First-principles data

KBiP2Se6 in P21 was studied in r2SCAN and r2SCAN+rVV10, where its maximum Pockels coefficient r_max equals 27.4 pm/V, its maximum n³r equals 635 pm/V and its maximum electro-optic figure of merit n³r/ε (ε along the field) equals 22.2 pm/V.

Within r2SCAN+U, LiMnVO4 in Cmcm, orthorhombic is found to have a single-axis rms displacement u_rms (Li, 0 K) of 0.090 Å, a single-axis rms displacement u_rms (Mn, 0 K) of 0.044 Å, a single-axis rms displacement u_rms (V, 0 K) of 0.038 Å and a single-axis rms displacement u_rms (O, 0 K) of 0.059 Å.